First-principles data

a-SiO2 with a surface OH coverage of 4.1 per nm², (1,3-cyclohexadiene)(p-cymene)ruthenium adsorbed on a full inhibitor layer of bis(dimethylamino)dimethylsilane (bound by SiMe2(NMe2)2 + H* → SiC4H12N* + C2H7N; 2.1 per nm²), cell footprint 1.45 nm², gas pressure set to 10 Pa; transition-state theory on optB88-vdW//r2SCAN+rVV10 (remark: not checked against measurements; one patch of a glass that a learned potential made; the slab has a lower form; with estimated vibrations); log10 of the equilibrium fractional coverage by the intact molecule, ignoring reactions (250 °C) -4.6
W(110) (clean surface), bis(cyclopentadienyl)dimethylhafnium adsorbed on a full inhibitor layer of 3-hexyne (bound by hexyne → C6H9* + ½ H2; 3.4 per nm²), cell footprint 1.48 nm², gas pressure set to 10 Pa; transition-state theory on rev-vdW-DF2//r2SCAN+rVV10 (remark: not checked against measurements; with estimated vibrations); log10 of the equilibrium fractional coverage by the intact molecule, ignoring reactions (250 °C) -9.8
AlN(0001) with 3/4 ML NH2 and 1/4 ML NH3 on the top-layer Al atoms, (ethylcyclopentadienyl)(pyrrolyl)ruthenium adsorbed, cell footprint 1.00 nm², gas pressure set to 10 Pa; transition-state theory on optB88-vdW//r2SCAN+rVV10 (remark: not checked against measurements; the polar slab has an unscreened field); log10 of the equilibrium fractional coverage by the intact molecule, ignoring reactions (250 °C) -5.4
hydroxylated m-ZrO2(-111) with 4.5 bridging OH/nm², 3-hexyne adsorbed, cell footprint 1.33 nm², gas pressure set to 10 Pa; transition-state theory on optB88-vdW//r2SCAN+rVV10 (remark: not checked against measurements); log10 of the equilibrium fractional coverage by the intact molecule, ignoring reactions (250 °C) -5.1
amorphous Al2O3 with 7.2 OH per nm², dicarbonyl(methylcyclopentadienyl)(nitrosyl)molybdenum adsorbed on a full inhibitor layer of aniline (bound by aniline + OH* → C6H6N* + H2O; 4.5 per nm²), 1.11 nm² cell, gas at 10 Pa; transition-state theory on r2SCAN+rVV10 (remark: not checked against measurements; one patch of a glass that a learned potential made; the slab has a lower form; with estimated vibrations); log10 of the equilibrium fractional coverage by the intact molecule, ignoring reactions (250 °C) -9.1
a-HfO2 with a surface OH coverage of 6.7 per nm², tetrakis(tert-butoxo)hafnium adsorbed on a full inhibitor layer of acetic acid (bound by AcOH + OH* → C2H3O2* + H2O; 6.7 per nm²), cell footprint 1.19 nm², gas pressure set to 10 Pa; transition-state theory on rev-vdW-DF2//r2SCAN+rVV10 (remark: not checked against measurements; crowded by its periodic images; one patch of a glass that a learned potential made; with estimated vibrations); log10 of the equilibrium fractional coverage by the intact molecule, ignoring reactions (250 °C) -11.0
bare Ru(0001), (1,3-cyclohexadiene)(p-cymene)ruthenium adsorbed on a full inhibitor layer of bis(dimethylamino)dimethylsilane (bound by SiMe2(NMe2)2 → SiC6H17N2* + ½ H2; 1.9 per nm²), 1.57 nm² cell, gas at 10 Pa; transition-state theory on r2SCAN+rVV10 (remark: not checked against measurements; with estimated vibrations); log10 of the equilibrium fractional coverage by the intact molecule, ignoring reactions (250 °C) -8.4
amorphous Si3N4 with 4.3 NH2 and 4.3 NH per nm², tricarbonyl(trimethylenemethane)ruthenium adsorbed on a full inhibitor layer of acetic acid (bound by AcOH + NH2* → C2H3O2* + NH3; 4.3 per nm²), less one molecule per cell,, 1.16 nm² cell, gas at 10 Pa; transition-state theory on r2SCAN+rVV10 (remark: not checked against measurements; one patch of a glass that a learned potential made; the slab has a lower form; with estimated vibrations); log10 of the equilibrium fractional coverage by the intact molecule, ignoring reactions (250 °C) -7.8
Mo(110) (clean surface), tricarbonyl(trimethylenemethane)ruthenium adsorbed on a full inhibitor layer of 3-hexyne (bound by hexyne → C6H9* + ½ H2; 3.3 per nm²), less one molecule per cell,, cell footprint 1.54 nm², gas pressure set to 10 Pa; transition-state theory on optB88-vdW//r2SCAN+rVV10 (remark: not checked against measurements; with estimated vibrations); log10 of the equilibrium fractional coverage by the intact molecule, ignoring reactions (250 °C) -1.6
bare TiN(100) slab, bis(ethylcyclopentadienyl)ruthenium adsorbed on a full inhibitor layer of aniline (bound by aniline → C6H6N* + ½ H2; 4.5 per nm²), less one molecule per cell,, cell footprint 1.78 nm², gas pressure set to 10 Pa; transition-state theory on optB88-vdW//r2SCAN+rVV10 (remark: not checked against measurements; its electronic state is in doubt; with estimated vibrations); log10 of the equilibrium fractional coverage by the intact molecule, ignoring reactions (250 °C) -5.0
amorphous WO3 with 4.1 OH per nm² (a model of tungsten's native oxide), H2O adsorbed on a full inhibitor layer of butanethiol (bound by BuSH + OH* → C4H9S* + H2O; 4.1 per nm²), 1.46 nm² cell, gas at 10 Pa; transition-state theory on r2SCAN+rVV10 (remark: this method missed its lab check on layers' densities and losses; one patch of a glass that a learned potential made); log10 of the equilibrium fractional coverage by the intact molecule, ignoring reactions (250 °C) -6.0
Cu(111) (clean surface), RuO4 adsorbed on a full inhibitor layer of 1,3-dimethylimidazol-2-ylidene (bound by IMe → C5H7N2* + ½ H2; 3.4 per nm²), cell footprint 1.48 nm², gas pressure set to 10 Pa; transition-state theory on r2SCAN+rVV10 (remark: not checked against measurements; the inhibitors move aside, over an unknown barrier; with estimated vibrations); log10 of the equilibrium fractional coverage by the intact molecule, ignoring reactions (250 °C) 0.0
a-Ta2O5 with a surface OH coverage of 4.7 per nm², MoO2Cl2 adsorbed on a full inhibitor layer of butylphosphonic acid (bound by BuPO3H2 + OH* → PC4H10O3* + H2O; 4.7 per nm²), cell footprint 1.27 nm², gas pressure set to 10 Pa; transition-state theory on HSE06-D3(BJ)//r2SCAN+rVV10 (remark: not checked against measurements; one patch of a glass that a learned potential made; the slab has a lower form; with estimated vibrations); log10 of the equilibrium fractional coverage by the intact molecule, ignoring reactions (400 °C) -9.0